Computed values

Q: What does r²SCAN give for O5OsSr2 (Pnma)?
A: The electron effective mass me* along the a direction is 1.6 m₀, the electron effective mass along [010] is 2.6 m₀ and the electron effective mass along c is 10 m₀.

Q: What does r2SCAN+U give for Na2GaCrF8 (Cmmm)?
A: The electron effective mass along c is 2.1 m₀.